Formula & Symmetry & Method & Result \\
\hline
Ba$_2$Sb & #139 & r²SCAN+rVV10 & electron occupation of the 5p subshell per barium atom 6.0; occupied Ba 5p band center relative to the Fermi level -14.63 eV; electron occupation of the 5s subshell per antimony atom 1.8; occupied Sb 5s band center relative to the Fermi level -8.94 eV; electron occupation of the 5p subshell per antimony atom 5.0; occupied Sb 5p band center relative to the Fermi level -2.17 eV \\
α-gallium orthoarsenate & - & r2SCAN & electron occupation of the 4p subshell per arsenic atom 1.1; VBM-referenced center of mass of the occupied As 4p partial DOS -4.24 eV; electron occupation of the 2p subshell per oxygen atom 4.9; VBM-referenced center of mass of the occupied O 2p partial DOS -1.88 eV \\